Calculated properties

Task: estimate the HSE06 result for a (001) slab of La3In2Ga2 (C2/m) (7.8 Å thick) (remark: doubtful: it includes the strain energy of another functional's geometry).
Answer: surface energy 0.86 J/m²

Task: estimate the HISS result for a (11-20) slab of Ca2LaN2 (R-3m) (5.5 Å thick) (remark: doubtful: it includes the strain energy of another functional's geometry).
Answer: surface energy 1.17 J/m²